{"formula": "ordered Hf0.5Zr0.5O2", "sg": "Pc", "case": "W_Hf-H_i complex, polar orthorhombic phase, Hf and Zr in alternate (001) planes, charge +1, C1 symmetry, local vibrational mode: the highest of 3, mainly a stretch of O-H", "xc": "r2SCAN meta-GGA", "ν_anh(0→1) of the uncoupled mode [1/cm]": 3376, "first-overtone band position including anharmonicity [1/cm]": 6556, "anharmonic v = 0 → 1 transition wavenumber on deuteration (H → D) [1/cm]": 2494, "anharmonic H/D frequency ratio": 1.354, "relative anharmonic shift from the harmonic wavenumber [%]": -5.2}
{"formula": "one Nb adatom at the triangular-microfaceted B step of the Pt(111) surface", "xc": "transition-state theory on PBEsol", "remark": "the same calculation in r2SCAN+rVV10 missed its lab check on barriers; the adatom is metastable, as it's lower once it enters or rearranges the surface", "rate constant k(25 °C) per path for hops along the step's lower edge [s⁻¹]": 13, "rate constant k(100 °C) per path for hops along the step's lower edge [s⁻¹]": 2400, "rate constant k(250 °C) per path for hops along the step's lower edge [s⁻¹]": 900000, "rate constant k(400 °C) per path for hops along the step's lower edge [s⁻¹]": 2.4e+07}
{"formula": "Sc- and H-doped o-HfO2 (Pca2₁), Sc on 6.25% of cation sites and H on 3.12% of anion sites", "case": "zero stress, single Hf30Sc2O62H2 SQS, single domain, axis 1 ∥ long axis, axis 3 ∥ P (fluorite reference)", "xc": "DFT (PBEsol)", "remark": "not checked against measurements", "elastic stiffness constant C11 [GPa]": 382, "elastic stiffness constant C22 [GPa]": 386, "elastic stiffness constant C33 [GPa]": 384, "elastic stiffness constant C23 [GPa]": 128, "elastic stiffness constant C13 [GPa]": 116, "elastic stiffness constant C12 [GPa]": 148}
{"formula": "gaseous AlCl3(thf)", "case": "name: trichloro(tetrahydrofuran)aluminium", "xc": "binary-encounter-Bethe (BEB) theory on G0W0 levels//ωB97X-D3(BJ)", "remark": "not checked against measurements", "incident electron energy at maximum ionization cross section [eV]": 72}
{"formula": "regular O atom near the interface of SiO2 on 4H-SiC(1-100)", "case": "1.3 Å into the amorphous SiO2 from interface 2, total charge +1, reaction: H in a bond of the channel → H on the interface's O", "xc": "HSE06 hybrid DFT", "remark": "one path at one site in one model; the bonds that change differ from those named; not checked against measurements", "activation barrier in the forward direction [eV]": 0.93, "reverse activation energy [eV]": 1.74, "energy of reaction (final minus initial state) [eV]": -0.80}
{"formula": "BAs", "sg": "F-43m", "case": "O_i at the 30° As-core Shockley partial, Burgers vector 1/6⟨112⟩, line along ⟨110⟩, glide plane (111), core structure: glide set, with its core atoms paired along the line, one defect per 13.5 Å of line", "xc": "r2SCAN meta-GGA", "distance between oxygen and its closest atom in the bulk, charge 0 [Å]": 1.38, "Löwdin charge of O in the bulk, charge state 0 [e]": -0.59, "V_rel in bulk (charge state 0) [Å³]": 12.5}
{"formula": "clean Mo(110) single-crystal surface", "case": "ordered monolayer of the carboxylic acid C12H22O2 (R-COOH → RCOO* + ½ H2, R = undec-10-enyl), areal density 3.58 nm⁻², 1-molecule supercell", "xc": "rev-vdW-DF2", "remark": "this kind of calculation missed its lab check; a carboxylate has bent over, and binds through its carbon too", "film thickness from the topmost atom of the uncoated substrate to the topmost atom of the monolayer, ignoring hydrogen [Å]": 11.0}
{"formula": "mono-Cl-terminated Si(100)-(2×1) (one Cl bonded to each dimer atom)", "case": "etch step (*O)2(*SiCl)SiCl + Cl(g) → (*O)2SiCl2 + *SiCl• (Cl• breaking the Si-Si dimer bond; O inserted in two of its back bonds), simulation cell with a 1.18 nm² cross-section parallel to the surface", "xc": "transition-state theory on r²SCAN+rVV10", "remark": "this method missed its lab check on barriers; a lower path may exist; semilocal DFT tends to lower or remove radicals' barriers; without the halogen atom's spin-orbit coupling", "log10 of the rate in s⁻¹ at which a free site reacts over the barrier with the gas at 1 Torr, 25 °C": 3.3, "log10 of the rate in s⁻¹ at which a free site reacts over the barrier with the gas at 1 Torr, 250 °C": 3.8, "log10 of the rate in s⁻¹ at which a free site reacts over the barrier with the gas at 1 Torr, 600 °C": 4.0}
{"formula": "amorphous HfO2 on monolayer WS2", "case": "O atom (bonded to 3 Hf at 1.99 to 2.08 Å; 4.4 Å from the defect's centre; 4.1 Å into the amorphous HfO2 from the other interface) at an O vacancy (charge 0; 6.2 Å into the amorphous HfO2 from the interface) in a stack", "xc": "HSE06 ΔSCF on HSE06+D3(BJ) geometries", "remark": "atoms' shifts narrowly missed their lab check; one small model of the interface", "ΔBE(O 1s) vs. the interior mean of defect-free amorphous HfO2 [eV]": -0.27}
{"formula": "monoclinic Ga2O3", "case": "Be_Ga-Cl_O complex, charge +1, spin 1/2, on the Ga site with 4 O at a mean 1.84 Å and the O site with 3 Ga at a mean 1.91 Å, about C1 symmetry, nucleus: Ga with 4 O at 1.82 to 1.94 Å, 1.94 Å from the atom with the most spin", "xc": "DD-PBE0 on HSE06 geometries", "remark": "the sign means little, as η is near 1", "e²qQ/h for ⁶⁹Ga [MHz]": 30.1}
{"formula": "monoclinic HfO2", "case": "Cu_i center, q = +1", "xc": "r2SCAN meta-GGA", "Cu self-force constant along the softest principal axis [eV/Å²]": 2.5, "Cu self-force constant in the principal direction of intermediate stiffness [eV/Å²]": 11.6, "on-site IFC of Cu (stiffest axis) [eV/Å²]": 18.9}
{"formula": "amorphous In-Ga-Zn oxide (In:Ga:Zn = 2:1:3)", "case": "Zn atom (bonded to 4 O and 1 H; to 4 O without the defect; 2.22 Å from the defect) at an O vacancy with one H 3.7 Å away (charge +1; as H on metal; the missing O was bonded to 3 In and 2 Zn; the metals nearest to the vacant site are Zn at 2.2 Å, In at 2.2 Å, In at 2.3 Å, In at 2.5 Å and Zn at 2.5 Å)", "xc": "r2SCAN meta-GGA", "remark": "such values missed their lab check; a learned potential made the glass", "⁶⁷Zn quadrupole coupling constant (C_Q) [MHz]": 20.5, "EFG asymmetry parameter η": 0.31}
{"formula": "non-crystalline In–Ga–Zn oxide with [In]:[Ga]:[Zn] = 2:1:1", "case": "O atom (bonded to 3 In and 1 Zn; 3.25 Å from the defect) at an O vacancy (charge 0; the missing O was bonded to 3 In and 1 Zn; nearest metals Zn at 1.5 Å, In at 2.1 Å, In at 2.1 Å, In at 2.6 Å and In at 3.5 Å)", "xc": "r2SCAN meta-GGA", "remark": "not checked against measurements; a learned potential made the glass; it may ionize in a larger cell; with the core hole its sign may differ", "initial-state O 1s core-level shift (CLS) from the mean O binding energy in the defect-free film [eV]": -0.15, "ΔE_B(O 1s, initial state) with respect to the same site in the defect-free cell [eV]": -0.03}
{"formula": "zinc-blende GaP", "case": "V_P center, spin magnetic moments of 1 and 0 μB in charge states +2 and +1, respectively", "xc": "DD-r²SCAN", "remark": "one charge is never the lowest (negative U)", "configuration coordinate displacement ΔQ for the +2/+1 transition [amu^½ Å]": 7.21, "maximum atomic displacement between charge states +2 and +1 [Å]": 0.57}
{"formula": "Ge-H scission by NH2O⁻ (aq., GeH2(SiH3)-H cluster for SiGe)", "case": "associative attack at 1 molar etchant, with 3 more water molecules included explicitly", "xc": "LC-ωPBE-D3(BJ)/SMD//B3LYP-D4", "remark": "this method missed its lab check", "Gibbs free energy of association of the separated reactants into the reactant complex at 25 °C [kJ mol⁻¹]": 29.4, "free energy of the adduct intermediate relative to the isolated reactants at 25 °C [kJ mol⁻¹]": 86.4, "free energy of the second transition state (Ge–H bond breaking and hydrogen transfer) with respect to the isolated reactants at 25 °C [kJ mol⁻¹]": 127.3, "Gibbs free energy change from the separated reactants to the product complex at 25 °C [kJ mol⁻¹]": 31.0}
{"formula": "the reaction Si2H6* → 2 SiH3* on Co/Si-terminated CoSi(100) precovered with 4.3 PF3 per nm²", "case": "1.17 nm² cell", "xc": "rev-vdW-DF2", "remark": "this method missed its lab check on clean surfaces' barriers; the barrier may be too high, as the path starts above the reactants' lowest state; a lower path, on which other bonds change too, may exist", "E_a from the adsorbed reactant [eV]": 1.75, "reverse barrier referenced to the products adsorbed separately [eV]": 2.58, "energy of the activated complex relative to the reactant in the gas phase [eV]": 0.63, "E_TS(covered) − E_TS(clean), both relative to the gas phase [eV]": 2.38}
{"formula": "the reaction MoOCl4* → MoCl4* + O* on Si-terminated Mo3Si(110) precovered with 7.4 Cl per nm²", "case": "1.35 nm² cell", "xc": "harmonic transition-state theory on rev-vdW-DF2", "remark": "this method missed its lab check on clean surfaces' barriers; the layer rearranges into a higher form than its reference, and a lower one may exist; may be too fast, as any rise to the separated fragments isn't counted", "log10 of the forward rate constant in s⁻¹ at 200 °C": -2.0, "log10 of the forward rate constant in s⁻¹ at 300 °C": 0.3, "log10 of the forward rate constant in s⁻¹ at 400 °C": 1.8}
{"formula": "4H-SiC", "sg": "P63mc", "case": "Sc on Si's site next to interstitial F, 4H polytype, charge -1, spin 1/2, on the quasi-cubic site of Si, about C1 symmetry, nucleus: C with 4 Si at 1.87 to 1.90 Å, 2.69 Å from the atom with the most spin", "xc": "DD-PBE0 on HSE06 geometries", "remark": "this charge is never the stable one", "¹³C isotropic hyperfine parameter a_iso [MHz]": 29.8, "axial component b of the carbon-13 hyperfine tensor (A∥ = a + 2b) [MHz]": 9.26, "integrated spin magnetization in the atom's Voronoi volume [electrons]": 0.086}
{"formula": "BH3* → BH2* + H* step on rhodium(111) carrying 2.5 preadsorbed N,N'-dimethylacetamidinate (Me-amd) ligands per nm²", "case": "1.57 nm² cell, Me-amd: N,N'-dimethylacetamidinate", "xc": "optB88-vdW//rev-vdW-DF2", "remark": "not checked against measurements", "ΔE of reaction with adsorbates at infinite separation [eV]": -0.13}
{"formula": "F-43m InP host with thallium incorporated at 3.12% of the indium lattice positions (6.1×10²⁰ cm⁻³)", "case": "periodic dopant array, charge state q = 0, cell fixed to the undoped r2SCAN+rVV10 lattice, no SOC", "xc": "TASK on r²SCAN geometries", "remark": "not checked against measurements", "shift of the lowest split CBM level upon doping [eV]": -0.094, "spectral weight carried by the lowest level arising from the conduction-band-edge splitting [%]": 89, "shift with doping of the next-to-lowest level of the split conduction band minimum (CBM) [eV]": 0.328, "spectral weight of the second-lowest sublevel of the split CBM [%]": 10}
{"formula": "GaAlAs2 (P-4m2) with Se on 6.25% of the As sites (1.4×10²¹ cm⁻³)", "case": "ordered alloy, periodic array of neutral dopants, at the undoped r2SCAN lattice, no spin-orbit coupling", "xc": "r2SCAN meta-GGA", "remark": "the same calculation in HSE06 missed its lab check", "optical band gap widening of the undoped host with the same number of electrons in the rigid-band model [eV]": 0.504, "Drude effective mass of the dopant-free host with as many conduction electrons, modelled with rigid bands [m_e]": 0.366, "unscreened plasma frequency ħω_p (rigid-band model of the undoped host, same electron density) [eV]": 2.27}
{"formula": "cubic diamond (C)", "case": "Mg_C-S_C complex, charge +1, spin 1/2, about C3v symmetry, nucleus: C with 4 C at 1.50 to 1.60 Å and 1 Mg at 1.95 Å, 1.59 Å from the atom with the most spin, mean of 3 alike", "xc": "r²SCAN on HSE06 geometries", "remark": "in a test radical the isotropic part was over 25% off the all-electron value", "¹³C isotropic hyperfine parameter a_iso [MHz]": -1.36, "axial component b of the carbon-13 hyperfine tensor (A∥ = a + 2b) [MHz]": 3.05}
{"formula": "amorphous Ga-Zn oxide (Ga:Zn = 5:1)", "case": "O atom (neighbours Ga at 1.83 Å (which has 5 O), Ga at 1.84 Å (4 O), Zn at 2.11 Å (5 O)), defect-free, quenched sample 3", "xc": "LAK ΔSCF on r²SCAN geometries", "remark": "not checked against measurements; a learned potential made the glass", "O 1s XPS binding energy shift vs. the mean over O atoms in the defect-free film [eV]": -0.07}
{"formula": "uncovered (100) face of copper", "case": "adsorbed product of the step H2 → H* + H* (H2 dissociates at a bond to H), coverage 0.99 × 10¹⁴ cm⁻²", "xc": "r²SCAN on r²SCAN+rVV10 geometries", "remark": "the product may have lower forms", "electron work function (EWF) with adsorbate [eV]": 4.61}